Computed values

Formula; Symmetry; Case; Functional; Remark; Result
FeAsS (iron sulfarsenide); #14; (100) surface, 10.4 Å film; LDA; doubtful; "average nearest-neighbor distance 2.181 Å; slab thickness d between the centres of the outermost atoms 8.658 Å; minimum nearest-neighbour distance 2.089 Å"
Sr₂NF (strontium nitride fluoride); #166; (112̄0) surface, 3.8 Å film; PBE; -; "average nearest-neighbor distance 2.357 Å; slab thickness d between the centres of the outermost atoms 1.756 Å; minimum nearest-neighbour distance 2.341 Å"
(112̄0) ordered Ga₀.₂Al₀.₈P₀.₆As₀.₄ surface; #160; 7.9 Å film; PBEsol; -; "average nearest-neighbor distance 2.365 Å; slab thickness d between the centres of the outermost atoms 6.614 Å; minimum nearest-neighbour distance 2.324 Å"
AgCl (silver(I) chloride); -; slab model of the (001) surface, about 11 Å thick, with Na for the outermost Ag; r2SCAN; -; "average nearest-neighbor distance 2.754 Å; geometric thickness (center to center of the outermost atoms) 8.463 Å; minimum distance d_min from a substitution site to any atom in the rest of the slab 2.735 Å"
(010) FeB-type titanium monosilicide surface; -; 9.1 Å film; PBE; -; "average nearest-neighbor distance 2.461 Å; slab thickness d between the centres of the outermost atoms 7.503 Å; minimum nearest-neighbour distance 2.382 Å"
TiPtSe₃Te; #6; atomically thin sheet, 1 layer; r²SCAN+D3(BJ); -; "average nearest-neighbor distance 2.506 Å; geometric thickness (center to center of the outermost atoms) 3.333 Å; unit cell dimension a 3.659 Å; lattice parameter b 6.115 Å"
ordered Cd₀.₅Zn₀.₅Br₂; #12; atomically thin sheet, 2 layers; PBE+D3(BJ); -; "average nearest-neighbor distance 2.669 Å; geometric thickness (center to center of the outermost atoms) 9.433 Å; avg. interlayer spacing 6.303 Å"
BiSbTe₃; #160; atomically thin sheet, 3 layers; PBE+D3(BJ); -; "average nearest-neighbor distance 3.053 Å; geometric thickness (center to center of the outermost atoms) 27.63 Å; avg. interlayer spacing 10.09 Å"
(100) MoIrCuAl₆ surface; #107; 6.0 Å film; LDA; -; "average nearest-neighbor distance 2.472 Å; slab thickness d between the centres of the outermost atoms 4.151 Å; minimum nearest-neighbour distance 2.416 Å"
(112̄0) HfMoN₂ surface; #187; 7.3 Å film; r2SCAN; -; "average nearest-neighbor distance 2.114 Å; slab thickness d between the centres of the outermost atoms 6.051 Å; minimum nearest-neighbour distance 2.013 Å"
(101) tetragonal Ba-122 surface; #139; 11.4 Å film; PBE; doubtful; "average nearest-neighbor distance 2.510 Å; slab thickness d between the centres of the outermost atoms 10.26 Å; minimum nearest-neighbour distance 2.266 Å"
(001) ordered Hf₀.₅Zr₀.₅N surface; #141; 6.8 Å film; PBE; -; "average nearest-neighbor distance 2.217 Å; slab thickness d between the centres of the outermost atoms 4.804 Å; minimum nearest-neighbour distance 2.117 Å"
(110) AuSn₄ surface; #68; 11.4 Å film; LDA; -; "average nearest-neighbor distance 2.771 Å; slab thickness d between the centres of the outermost atoms 10.33 Å; minimum nearest-neighbour distance 2.715 Å"
(112̄0) ordered In₀.₆Ga₀.₄P₀.₄As₀.₆ surface; #160; 4.1 Å film; r2SCAN; -; "average nearest-neighbor distance 2.424 Å; slab thickness d between the centres of the outermost atoms 2.829 Å; minimum nearest-neighbour distance 2.285 Å"
Pt3Pd2; R-3m; (10-11) surface, 9.5 Å film; PBEsol; -; "average nearest-neighbor distance 2.678 Å; slab thickness d between the centres of the outermost atoms 8.779 Å; minimum nearest-neighbour distance 2.654 Å"
BP; -; (10-10) film, about 8 Å thick, with In for the outermost B; PBEsol; -; "average nearest-neighbor distance 2.063 Å; geometric thickness (center to center of the outermost atoms) 8.635 Å; minimum distance d_min from a substitution site to any atom in the rest of the slab 2.672 Å"
CaMg2; P63/mmc; (10-10) surface, 10.8 Å film; PBEsol; -; "average nearest-neighbor distance 3.206 Å; slab thickness d between the centres of the outermost atoms 9.076 Å; minimum nearest-neighbour distance 3.044 Å"
Mo₂N (dimolybdenum nitride); #166; (112̄0) surface, 4.4 Å film; PBE; -; "average nearest-neighbor distance 1.987 Å; slab thickness d between the centres of the outermost atoms 3.353 Å; minimum nearest-neighbour distance 1.952 Å"
EuF₂ (europium difluoride); #225; (111) surface, 10.0 Å film; PBEsol; -; "average nearest-neighbor distance 2.464 Å; slab thickness d between the centres of the outermost atoms 8.170 Å; minimum nearest-neighbour distance 2.462 Å"
rutile (titania); -; (110) surface, 12.9 Å film; LDA; -; "average nearest-neighbor distance 1.854 Å; slab thickness d between the centres of the outermost atoms 12.38 Å; minimum nearest-neighbour distance 1.781 Å"
β-Sn3N4; P63/m; (0001) surface, 6.9 Å film; PBEsol; -; "average nearest-neighbor distance 2.062 Å; slab thickness d between the centres of the outermost atoms 7.339 Å; minimum nearest-neighbour distance 2.046 Å"
(100) PtNiAl₂ surface; #139; 8.3 Å film; r2SCAN; -; "average nearest-neighbor distance 2.486 Å; slab thickness d between the centres of the outermost atoms 6.357 Å; minimum nearest-neighbour distance 2.397 Å"
(100) InBiGaAlSb₄ surface; #82; 12.8 Å film; PBEsol; -; "average nearest-neighbor distance 2.697 Å; slab thickness d between the centres of the outermost atoms 12.08 Å; minimum nearest-neighbour distance 2.603 Å"
CdI2-type magnesium dichloride; -; atomically thin sheet, 1 layer; rev-vdW-DF2; -; "average nearest-neighbor distance 2.507 Å; geometric thickness (center to center of the outermost atoms) 2.754 Å; unit cell dimension a 3.629 Å"